Calculated properties

formula	system	method	remark	result
gaseous Cr(acac)3	name: tris(acetylacetonato)chromium	ωB97X-D3(BJ)	-	Hirshfeld charge on the Cr atom 0.60 e; Hirshfeld charge on each acetylacetonato ligand -0.20 e; Hirshfeld spin population on the Cr atom 2.76; Hirshfeld spin population on each acetylacetonato ligand 0.08
cubic diamond (C)	substitutional Mg atom (Mg_C), atoms exchanged with reservoirs of the pure elements	r²SCAN with HSE06 band edges	not converged with the cell's size; not checked against measurements	formation energy with Fermi level in mid gap 10.88 eV; most stable charge with Fermi level in mid gap -1 e
Al(N(CH3)2)(CH3)2* on Al-terminated Al3Ti(110)	-	r²SCAN+rVV10//rev-vdW-DF2	the same calculation in rev-vdW-DF2 missed its lab check; some starts fell apart, so it may be short-lived	adsorption energy (negative if bound) -1.90 eV; formation energy (against Al(s), CH4(g), NH3(g) and H2(g)) 1.32 eV
t-ZrO2:Ca (P42/nmc) with 6.25% Ca on the cation sublattice and 3.12% charge-compensating V_O on the O sublattice	epitaxially strained to the (111) plane of the polar phase at -2% biaxial strain, in its own lowest-energy orientation, single Zr30Ca2O62 SQS	r²SCAN+rVV10	not checked against measurements; the tetragonal cell is distorted, and is tetragonal only on average	shortest edge of the pseudocubic cell 5.103 Å; middle edge of the pseudocubic cell 5.117 Å; longest edge of the pseudocubic cell 5.140 Å
breaking of the germanium-hydrogen bond in GeH2(SiH3)-H (a molecular model of SiGe) by the F⁻ ion in water	reactants plus 3 explicit H2O, etchant conc. 1 M, direct non-adduct route	LC-ωPBE-D3(BJ)/SMD//B3LYP-D4	this method missed its lab check; ωB97M-V's barriers for Ge and SiGe are far above those from measured etch rates	Gibbs energy barrier at 25 °C (largest rise from the reactants or any minimum reached first) 186.6 kJ/mol; log10 of the Eyring rate per bond in s⁻¹ (25 °C, 1 mol/L of etchant) -19.9
gaseous SiH(NMe2)⁻	doublet, anion of: (dimethylamido)hydridosilicon	ωB97X-D3(BJ)	more diffuse functions might bind the anion more; the ion is at best metastable	zero-point energy 2.397 eV
reactant complex of the gas-phase reaction HfCp2Cl2 + Si(OH)2(OSiH3)2 → Hf(OSi(OH)(OSiH3)2)CpCl2 + CpH	singlet; second reactant: a molecular model of a geminal silanol; surface modeled: silica	PW6B95-D3(BJ)//ωB97X-D3(BJ)	not checked against measurements	enthalpy at 298 K relative to the separated reactants -43.6 kJ/mol
non-crystalline InGaZnO4	O atom (neighbours Zn at 1.94 Å (which has 4 O), Zn at 1.95 Å (4 O), Zn at 2.06 Å (5 O), In at 2.51 Å (6 O); 3.32 Å from the defect) at an O vacancy (charge 0; the missing O was bonded to 2 In and 2 Zn; nearest metals In at 1.7 Å, Zn at 1.8 Å, In at 2.4 Å, Ga at 3.0 Å and Zn at 3.5 Å)	LAK with a full core hole on r²SCAN geometries	such values missed their lab check; a learned potential made the glass; includes a lasting rearrangement of the glass	shift of the onset of the O K-edge absorption (relative to the same atom without the defect) -0.63 eV; shift of the centroid of the O K-edge absorption (relative to the same atom without the defect) -0.46 eV
diffusion of the Co vacancy along the Σ3 (112)[1-10] symmetric tilt grain boundary in fluorite CoSi2	-	GGA-PBEsol	not checked against measurements	migration barrier (along [1-10]) 1.59 eV; migration barrier (along [11-1]) 3.46 eV; migration barrier in the easiest direction minus the bulk's -0.97 eV; migration barrier in the easiest direction minus the bulk's, plus the segregation energy -1.74 eV
the gas-phase reaction SiMe3(OMe) + H2O → SiMe2(OH)(OMe) + CH4	-	r²SCAN-D4//PBE0-D3(BJ)	not checked against measurements; the barrier from the reactants' complex may be much higher	activation enthalpy at 298 K (one step, from separated reactants) 166.1 kJ/mol
Ir_6 cluster adsorbed on Cu(111)	best structure from the search, no reaction with the substrate	GGA-PBEsol	the same calculation in r2SCAN+rVV10 missed its lab check; a larger cell may hold a lower, longer shape	binding energy per atom against isolated adatoms (positive if bound) 1.81 eV; energy to detach one atom as an isolated adatom 2.94 eV; energy per atom relative to the bulk metal 1.67 eV; binding energy per atom against free atoms (positive if bound) 6.71 eV; energy to split into adsorbed clusters of 4 and 2 atoms 3.34 eV; energy to split into adsorbed clusters of 3 and 3 atoms 3.90 eV
the reaction AlCl3I* → AlCl2I* + Cl* on Al-terminated γ-TiAl(110)	-	RPBE//rev-vdW-DF2	this method puts whole depositions too far uphill	reaction energy (each species adsorbed separately) -0.33 eV